Computed values

Q: What does r2SCAN+rVV10 give for a single W adatom on one layer of pseudomorphic Zn on Cu(100) (remark: this method missed its lab check on metal adatoms; the adatom is metastable, as it's lower once it enters or rearranges the surface; functionals disagree on its spin; the added element's arrangement is assumed)?
A: The ΔE_ads from the free atom (negative = exothermic) is -3.100 eV.

Task: estimate the PBEsol result for a single Cu adatom on W(110) with Bi in a quarter of its top layer (remark: the same calculation in r2SCAN+rVV10 missed its lab check on metal adatoms; the adatom is metastable, as it's lower once it enters or rearranges the surface; the added element's arrangement is assumed).
Answer: ΔE_ads from the free atom (negative = exothermic) -3.476 eV

Q: What does RPBE give for one Cu adatom on 0.25 ML N/Co(0001) (remark: the same calculation in r2SCAN+rVV10 missed its lab check on metal adatoms; the added element's arrangement is assumed)?
A: The ΔE_ads from the free atom (negative = exothermic) is -2.254 eV.

Q: What does rev-vdW-DF2 give for an adsorbed Rh monomer on the clean (0001) surface of beta-Si3N4 (remark: the same calculation in r2SCAN+rVV10 missed its lab check on metal adatoms; the surface is metastable, as it has a lower form)?
A: The ΔE_ads from the free atom (negative = exothermic) is -5.333 eV.

Q: What does RPBE give for a Pd monomer on Ta(110) (remark: the same calculation in r2SCAN+rVV10 missed its lab check on metal adatoms)?
A: The ΔE_ads from the free atom (negative = exothermic) is -4.389 eV.

Q: What does r2SCAN+rVV10 give for a single Mo adatom on Ru(0001) with Ta in a quarter of its top layer (remark: this method missed its lab check on metal adatoms; the added element's arrangement is assumed)?
A: The ΔE_ads from the free atom (negative = exothermic) is -5.522 eV.

Q: What does PBEsol give for a single Mo adatom on Mo(110) with the in-plane lattice expanded by 1.5% in both directions (remark: the same calculation in r2SCAN+rVV10 missed its lab check on metal adatoms)?
A: The ΔE_ads from the free atom (negative = exothermic) is -5.945 eV.

Q: What does PBEsol give for Cu_1 on clean InAs(110) (remark: the same calculation in r2SCAN+rVV10 missed its lab check on metal adatoms; the adatom is metastable, as it's lower once it enters or rearranges the surface)?
A: The ΔE_ads from the free atom (negative = exothermic) is -2.580 eV.